DFT results

Formula & System & Method & Remark & Result \\
\hline
bare β-Ga2O3(010) & ordered monolayer of the alcohol C12H26O (R-OH → RO* + H*, R = dodecyl, H* on a surface anion), 1.46 molecules per nm², 1 per cell & optB88-vdW on rev-vdW-DF2 geometries & not checked against measurements; the uncoated surface has a lower, rebuilt form; includes a rearrangement of the surface & reaction energy per molecule relative to the uncoated surface and gas-phase molecules (negative = favorable) -3.82 eV \\
clean (10$\bar{1}$0) facet of GaN & ordered monolayer of the carboxylic acid C7H6O2 (R-COOH → RCOO* + H*, R = phenyl, H* on a surface anion), 2.43 molecules per nm², 2 per cell & rev-vdW-DF2 & not checked against measurements & reaction energy per molecule relative to the uncoated surface and gas-phase molecules (negative = favorable) -3.66 eV; area-normalized reaction energy with respect to the uncoated substrate and the vapor (negative values favorable) -8.9 eV/nm² \\
clean (110) facet of NiAl & ordered monolayer of the carboxylic acid C19H38O2 (R-COOH → RCOO* + ½ H2, R = octadecyl), 4.33 molecules per nm², 1 per cell & r²SCAN+rVV10 on rev-vdW-DF2 geometries & not checked against measurements & reaction energy per molecule relative to the uncoated surface and gas-phase molecules (negative = favorable) -3.01 eV; substrate work function before coating 4.86 eV \\
clean (100) facet of MgO & ordered monolayer of the sulfonic acid C10H5F17O3S (R-SO3H → RSO3* + H*, R = 1H,1H,2H,2H-perfluorodecyl, H* on a surface anion), 3.79 molecules per nm², 2 per cell & BEEF-vdW on rev-vdW-DF2 geometries & not checked against measurements & reaction energy per molecule relative to the uncoated surface and gas-phase molecules (negative = favorable) -2.76 eV \\
bare Ag(111) substrate & ordered monolayer of the thiol C7H8S (R-SH → RS* + ½ H2, R = benzyl), 4.63 molecules per nm², 2 per cell & optB88-vdW on rev-vdW-DF2 geometries & not checked against measurements; without the metal adatoms that real thiolates bind & reaction energy per molecule relative to the uncoated surface and gas-phase molecules (negative = favorable) -1.33 eV \\
bare Ta(110) & ordered monolayer of the carboxylic acid C12H24O3 (R-COOH → RCOO* + ½ H2, R = 11-hydroxyundecyl), 5.21 molecules per nm², 2 per cell & BEEF-vdW on rev-vdW-DF2 geometries & not checked against measurements; a carboxylate has bent over, and binds through its carbon too & reaction energy per molecule relative to the uncoated surface and gas-phase molecules (negative = favorable) -3.47 eV \\
bare Al(111) substrate & ordered monolayer of the phosphonic acid C18H39O3P (R-PO(OH)2 → RPO3H* + ½ H2, R = octadecyl), 3.63 molecules per nm², 1 per cell & r²SCAN+rVV10 on rev-vdW-DF2 geometries & not checked against measurements; a thicker slab binds a little more weakly & reaction energy per molecule relative to the uncoated surface and gas-phase molecules (negative = favorable) -3.95 eV \\
bare rutile SnO2(110) & ordered monolayer of the amine C12H27N (R-NH2 → RNH2*, R = dodecyl), 3.11 molecules per nm², 2 per cell & rev-vdW-DF2 & not checked against measurements; sensitive to the slab's thickness & reaction energy per molecule relative to the uncoated surface and gas-phase molecules (negative = favorable) -2.66 eV; area-normalized reaction energy with respect to the uncoated substrate and the vapor (negative values favorable) -8.3 eV/nm² \\
clean (110) facet of RuAl & ordered monolayer of the phosphonic acid C11H25O4P (R-PO(OH)2 → RPO3H* + ½ H2, R = 11-hydroxyundecyl), 3.99 molecules per nm², 1 per cell & r²SCAN+rVV10 on rev-vdW-DF2 geometries & not checked against measurements; r2SCAN+rVV10's magnetism here may be an artefact & reaction energy per molecule relative to the uncoated surface and gas-phase molecules (negative = favorable) -2.94 eV; substrate work function before coating 4.80 eV \\
hydroxylated α-Al$_{2}$O$_{3}$(1$\bar{1}$02) with 4.1 μ1-OH and 4.1 bridging OH per nm² & ordered monolayer of the aminosilane C22H49NSi (O-H* + R-SiMe2(NMe2) → O-SiMe2R* + HNMe2, R = octadecyl), 2.74 molecules per nm², 2 per cell & r²SCAN+rVV10 on rev-vdW-DF2 geometries & not checked against measurements & reaction energy per molecule relative to the uncoated surface and gas-phase molecules (negative = favorable) -2.17 eV \\
hydroxylated monoclinic ZrO2(-111), with 4.5 bridging OH per nm² & ordered monolayer of the silanetriol C8H20O3Si (O-H* + R-Si(OH)3 → O-Si(OH)2R* + H2O, R = octyl), 4.51 molecules per nm², 2 per cell & optB88-vdW on rev-vdW-DF2 geometries & not checked against measurements; the silanes aren't cross-linked; includes a rearrangement of the surface & reaction energy per molecule relative to the uncoated surface and gas-phase molecules (negative = favorable) -1.92 eV \\
clean rutile GeO$_{2}$ (110) surface & ordered monolayer of the sulfonic acid C8H18O3S (R-SO3H → RSO3* + H*, R = octyl, H* on a surface anion), 3.74 molecules per nm², 2 per cell & r²SCAN+rVV10 on rev-vdW-DF2 geometries & not checked against measurements; sensitive to the slab's thickness & reaction energy per molecule relative to the uncoated surface and gas-phase molecules (negative = favorable) -2.87 eV \\
bare WC(0001), ending in W & ordered monolayer of the carboxylic acid C9H18O2 (R-COOH → RCOO* + ½ H2, R = octyl), 4.55 molecules per nm², 1 per cell & r²SCAN+rVV10 on rev-vdW-DF2 geometries & not checked against measurements; a carboxylate has bent over, and binds through its carbon too & reaction energy per molecule relative to the uncoated surface and gas-phase molecules (negative = favorable) -2.66 eV \\
bare Pt(111) & ordered monolayer of the amine C6H7N (R-NH2 → RNH2*, R = phenyl), 3.75 molecules per nm², 1 per cell & BEEF-vdW on rev-vdW-DF2 geometries & not checked against measurements & reaction energy per molecule relative to the uncoated surface and gas-phase molecules (negative = favorable) -0.63 eV; substrate work function before coating 5.93 eV \\
pristine (0001) surface of hexagonal La$_{2}$O$_{3}$ & ordered monolayer of the sulfonic acid C18H38O3S (R-SO3H → RSO3* + H*, R = octadecyl, H* on a surface anion), 2.99 molecules per nm², 2 per cell & optB88-vdW on rev-vdW-DF2 geometries & not checked against measurements; includes a rearrangement of the surface & reaction energy per molecule relative to the uncoated surface and gas-phase molecules (negative = favorable) -4.77 eV \\
clean (110) facet of RuO$_{2}$ & ordered monolayer of the phosphonic acid C4H11O3P (R-PO(OH)2 → RPO3H* + H*, R = butyl, H* on a surface anion), 2.55 molecules per nm², 1 per cell & optB88-vdW on rev-vdW-DF2 geometries & not checked against measurements; r2SCAN+rVV10's magnetism here may be an artefact; without spin, though the layer may be magnetic & reaction energy per molecule relative to the uncoated surface and gas-phase molecules (negative = favorable) -4.12 eV \\
bare Rh(111) substrate & ordered monolayer of the phosphonic acid C10H6F17O3P (R-PO(OH)2 → RPO3* + H2, R = 1H,1H,2H,2H-perfluorodecyl), 3.22 molecules per nm², 2 per cell & rev-vdW-DF2 & not checked against measurements & reaction energy per molecule relative to the uncoated surface and gas-phase molecules (negative = favorable) -1.51 eV; area-normalized reaction energy with respect to the uncoated substrate and the vapor (negative values favorable) -4.8 eV/nm²; substrate work function before coating 5.45 eV \\
bare CoSi2(111), ending in a Si-Co-Si trilayer & ordered monolayer of the phosphonic acid C18H39O3P (R-PO(OH)2 → RPO3H* + ½ H2, R = octadecyl), 3.28 molecules per nm², 2 per cell & r²SCAN+rVV10 on rev-vdW-DF2 geometries & not checked against measurements & reaction energy per molecule relative to the uncoated surface and gas-phase molecules (negative = favorable) -3.52 eV; substrate work function before coating 5.34 eV \\
4H-SiC(0001) with one OH on every top-layer Si atom & ordered monolayer of the aminosilane C10H17NSi (O-H* + R-SiMe2(NMe2) → O-SiMe2R* + HNMe2, R = phenyl), 2.04 molecules per nm², 1 per cell & BEEF-vdW on rev-vdW-DF2 geometries & not checked against measurements; on the hexagonally stacked one of this polytype's two terraces; the reference surface relaxed to a lower form & reaction energy per molecule relative to the uncoated surface and gas-phase molecules (negative = favorable) -0.25 eV \\
clean (100) facet of TiC & ordered monolayer of the thiol C12H26S (R-SH → RS* + ½ H2, R = dodecyl), 3.57 molecules per nm², 1 per cell & rev-vdW-DF2 & not checked against measurements & reaction energy per molecule relative to the uncoated surface and gas-phase molecules (negative = favorable) -1.88 eV; area-normalized reaction energy with respect to the uncoated substrate and the vapor (negative values favorable) -6.7 eV/nm²; substrate work function before coating 4.72 eV \\
Si(111), with one OH on each top Si atom & ordered monolayer of the silanetriol C12H28O3Si (O-H* + R-Si(OH)3 → O-Si(OH)2R* + H2O, R = dodecyl), 3.91 molecules per nm², 2 per cell & rev-vdW-DF2 & not checked against measurements; the silanes aren't cross-linked & reaction energy per molecule relative to the uncoated surface and gas-phase molecules (negative = favorable) -1.77 eV; area-normalized reaction energy with respect to the uncoated substrate and the vapor (negative values favorable) -6.9 eV/nm² \\
bare Ti(0001) substrate & ordered monolayer of the carboxylic acid C5H10O2 (R-COOH → RCOO* + ½ H2, R = butyl), 3.85 molecules per nm², 2 per cell & BEEF-vdW on rev-vdW-DF2 geometries & not checked against measurements; r2SCAN+rVV10's magnetism here may be an artefact; a carboxylate has bent over, and binds through its carbon too; without spin, though the layer may be magnetic & reaction energy per molecule relative to the uncoated surface and gas-phase molecules (negative = favorable) -4.59 eV \\
bare Ir(111) substrate & ordered monolayer of the thiol C11H24OS (R-SH → RS* + ½ H2, R = 11-hydroxyundecyl), 5.24 molecules per nm², 1 per cell & optB88-vdW on rev-vdW-DF2 geometries & not checked against measurements; a thicker slab probably binds a little more strongly & reaction energy per molecule relative to the uncoated surface and gas-phase molecules (negative = favorable) -2.78 eV \\
bare rutile TiO2(110) & ordered monolayer of the phosphonic acid C2H7O3P (R-PO(OH)2 → RPO3H* + H*, R = ethyl, H* on a surface anion), 5.23 molecules per nm², 2 per cell & optB88-vdW on rev-vdW-DF2 geometries & not checked against measurements; sensitive to the slab's thickness; not every molecule is bonded to the surface; a proton has passed between the heads, so the equation gives their average form & reaction energy per molecule relative to the uncoated surface and gas-phase molecules (negative = favorable) -2.19 eV \\